DFT results

Ta3IrRh2(101) surface [P4/mmm, no. 123], 11.0 Å film; HSE06; E_vac − EF 4.27 eV
Zr2Pt3Si4(110) surface [Cmce, no. 64], 10.1 Å film; PBEsol; E_vac − EF 4.60 eV
Nb4B2SnS(11-20) surface [P-6m2, no. 187], 6.6 Å film; LDA; E_vac − EF 4.10 eV
Y3Ir [Pnma], (010) surface, 13.8 Å film; optPBE-vdW; E_vac − EF 3.03 eV
SrAu2AgGe [Imm2], (010) surface, 9.0 Å film; HSE06; E_vac − EF 3.52 eV
La2Ir2Ni(100) surface [Immm, no. 71], 4.3 Å film; BLYP; E_vac − EF 1.78 eV
Ir5CoAl4 [P4/mmm], (110) surface, 8.4 Å film; HISS (remark: doubtful); E_vac − EF 4.98 eV
Ru2IrCo(11-20) surface [P-6m2, no. 187], 5.3 Å film; PBEsol; E_vac − EF 4.70 eV
alpha2-trititanium aluminide(10-11) surface, 13.5 Å film; HSE06; E_vac − EF 3.93 eV
Mg3IrCu2(10-10) surface [P-3m1, no. 164], 11.4 Å film; TM; E_vac − EF 3.84 eV
Ag3ZnIn8, (111) film, about 11 Å thick; PBEsol; E_vac − EF 4.06 eV
Nb2WMo8(001) surface [C2/m, no. 12], 6.8 Å film; r2SCAN+rVV10; E_vac − EF 3.75 eV
Sc2MnRh3(010) surface [Cmmm, no. 65], 6.6 Å film; HSE06; E_vac − EF 4.10 eV
Pt4Ag(10-11) surface [R-3m, no. 166], 9.5 Å film; r2SCAN+D3(BJ)-ATM; E_vac − EF 5.31 eV
Ti2Mo2Ru(110) surface [I4/mmm, no. 139], 4.4 Å film; rMS-RPBEl; E_vac − EF 4.25 eV
Zr3CoGe2(100) surface [Pnma, no. 62], 10.6 Å film; LDA; E_vac − EF 4.25 eV
Fe5Ni6Ge(001) surface [Immm, no. 71], 15.7 Å film; PBEsol; E_vac − EF 4.74 eV
AgCu3(110) surface [P4/mmm, no. 123], 9.5 Å film; optPBE-vdW; E_vac − EF 4.65 eV
LaCoNiP2, (100)-cut slab, about 8 Å thick, with Y for the outermost La; r2SCAN; E_vac − EF 4.26 eV
Ir5Al6 [Immm], (001) surface, 6.3 Å film; r2SCAN+rVV10; E_vac − EF 4.88 eV
Sc2ZrCo3(101) surface [P4/mmm, no. 123], 11.8 Å film; HSEsol; E_vac − EF 3.54 eV
V5S4(101) surface [I4/m, no. 87], 8.8 Å film; r2SCAN; E_vac − EF 3.79 eV
Ti3MoCo2, (101)-cut slab, about 9 Å thick ({310} on the underlying cubic axes), with Ir for the outermost Co; r2SCAN (remark: doubtful); E_vac − EF 4.05 eV
Sc6SiSe5 [C2/m], (010) surface, 11.5 Å film; HSE06; E_vac − EF 2.85 eV
CoNi2Cu(11-20) surface [R-3m, no. 166], 4.9 Å film; r2SCAN+rVV10; E_vac − EF 4.50 eV
NbCu2(100) surface [I4/mmm, no. 139], 8.1 Å film; r2SCAN+SOC; E_vac − EF 4.28 eV
Ta3Mo2Rh [Cmmm], (010) surface, 13.4 Å film; r2SCAN; E_vac − EF 4.81 eV
TiRu3P2 [Pmc21], (010) surface, 20.4 Å film; LDA; E_vac − EF 3.91 eV
MnCo4(101) surface [I4/m, no. 87], 8.7 Å film; r2SCAN; E_vac − EF 4.42 eV
Ca3Sn(10-11) surface [P6_3/m, no. 176], 12.4 Å film; HSE06; E_vac − EF 3.25 eV
Ca5Pd4Au(110) surface [P4/mmm, no. 123], 9.9 Å film; HSE06; E_vac − EF 2.95 eV
Pd4CuAl3(110) surface [P4/mmm, no. 123], 8.6 Å film; PBEsol; E_vac − EF 4.79 eV